Calculated properties

Q: What does MS2 give for Ge substituting for Si (10-fold site) in Co2AuSi4 (space group R-3m) (1 in 16)?
A: The density of states within about 0.4 eV of the Fermi energy is 0.388 states/eV per atom.

Task: estimate the r2SCAN+D3(BJ)-ATM result for ScZnVO4 (space group Imma) (remark: doubtful: the cell's symmetry or starting geometry may have kept it from a lower structure).
Answer: density of states within about 0.4 eV of the Fermi energy 0.249 states/eV per atom

Task: estimate the optB88-vdW result for a neutral Ga-on-Sb antisite in GaGe2Sb (space group I-42d) (32-atom cell).
Answer: density of states within about 0.4 eV of the Fermi energy 0.183 states/eV per atom

Q: What does r2SCAN give for a neutral Mg vacancy (next to 3 Ga and 6 Mg) in BaMg3Ga2 (space group P-1) (36-atom cell)?
A: The density of states within about 0.4 eV of the Fermi energy is 0.493 states/eV per atom.

Task: estimate the HSE06 result for Zn substituting for Co in Ba2CoAgN (space group P4/mmm) (1 in 6).
Answer: density of states within about 0.4 eV of the Fermi energy 0.406 states/eV per atom

Q: What does v2-sregTM give for aluminum-site cadmium in TiFe2Al (space group P4/mmm) (dopant: Cd, 12.5%)?
A: The density of states within about 0.4 eV of the Fermi energy is 0.758 states/eV per atom, the total spin magnetic moment of the cell is 7.531 μB and the maximum site-projected spin moment is 0.819 μB.

Q: What does r2SCAN give for molybdenum-site indium in W2MoAl3N6 (space group P3m1) (1 in every 4 substituted) (remark: doubtful: the cells may differ in a second way, such as a distortion that only some of them made, so their differences needn't come from the stated change)?
A: The density of states within about 0.4 eV of the Fermi energy is 0.288 states/eV per atom, the degree of spin polarisation around EF is -6.84 %, the total spin magnetic moment of the cell is 3.691 μB and the maximum site-projected spin moment is 0.409 μB.

Task: estimate the HISS result for a neutral C vacancy in Sn2Si5C (space group Pm) (32-atom cell).
Answer: density of states within about 0.4 eV of the Fermi energy 0.129 states/eV per atom

Q: What does r2SCAN give for Cd substituting for Zn in ZnAl (space group P4/mmm) (1 in 16)?
A: The density of states within about 0.4 eV of the Fermi energy is 0.313 states/eV per atom.

Q: What does r2SCAN+SOC give for Ge substituting for Sn in Ba2Au7Sn (space group P-4m2) (1 in 4)?
A: The density of states within about 0.4 eV of the Fermi energy is 0.344 states/eV per atom.

Task: estimate the WC result for Ba2Zn7Al (space group P-4m2).
Answer: density of states within about 0.4 eV of the Fermi energy 0.617 states/eV per atom

Task: estimate the HSE12s result for HfZrCN (space group P4mm).
Answer: density of states within about 0.4 eV of the Fermi energy 0.196 states/eV per atom

Q: What does rev-vdW-DF2 give for ordered Nb0.5Ta1.5C (space group C2/m)?
A: The density of states within about 0.4 eV of the Fermi energy is 0.321 states/eV per atom.

Task: estimate the HSE06 result for aluminum-site tin (14-fold site) in CaCu4Al8 (space group C2/m) (1 in every 16 substituted).
Answer: density of states within about 0.4 eV of the Fermi energy 0.213 states/eV per atom

Task: estimate the HSE06 result for ordered Sn1.5Si5.5C (space group P3m1).
Answer: density of states within about 0.4 eV of the Fermi energy 0.062 states/eV per atom

Q: What does r2SCAN+SOC give for MgY3Sc3Se8 (space group R-3m)?
A: The density of states within about 0.4 eV of the Fermi energy is 0.302 states/eV per atom.

Q: What does HSE06 give for aluminum-site gold (site 5 of 5) in titanium trialuminide (space group I4/mmm) (dopant: Au, 2.08%)?
A: The density of states within about 0.4 eV of the Fermi energy is 0.303 states/eV per atom.

Q: What does r2SCAN give for Br substituting for O (4-fold site) in Ti4O5 (space group I4/m) (1 in 20)?
A: The density of states within about 0.4 eV of the Fermi energy is 0.394 states/eV per atom.

Task: estimate the HSEsol result for titanium-site magnesium in TiAgZn6 (space group P4/mmm) (1 in every 4 substituted).
Answer: density of states within about 0.4 eV of the Fermi energy 0.264 states/eV per atom

Task: estimate the vdW-DF-cx result for palladium-site antimony in TiPdGe (space group P-62m) (dopant: Sb, 11.1%).
Answer: density of states within about 0.4 eV of the Fermi energy 0.697 states/eV per atom

Q: What does r2SCAN give for silicon-site germanium (site 1 of 4) in TiNi3Si8 (space group R-3m) (dopant: Ge, 4.17%)?
A: The density of states within about 0.4 eV of the Fermi energy is 0.364 states/eV per atom.

Task: estimate the PBEsol result for V3Cr (space group C2/m).
Answer: density of states within about 0.4 eV of the Fermi energy 1.223 states/eV per atom, Hill shear modulus 37.91 GPa, Hill-averaged Young's modulus 107.4 GPa, Hill-averaged Poisson ratio 0.417, aggregate compressional wave velocity VP 6.241 km/s and polycrystalline shear wave velocity 2.354 km/s

Task: estimate the r2SCAN+rVV10 result for a neutral carbon vacancy (next to 2 C) in GeSi8C3 (space group Pmm2) (periodic cell with 48 atoms).
Answer: density of states within about 0.4 eV of the Fermi energy 0.248 states/eV per atom

Q: What does HSE06 give for a neutral oxygen interstitial defect in MgLa2Y (space group I-4m2) (periodic cell with 36 atoms)?
A: The density of states within about 0.4 eV of the Fermi energy is 1.043 states/eV per atom.